K3Pd2H4 [Cmcm] by r2SCAN meta-GGA -> density of states at the Fermi level 0.18 per eV per atom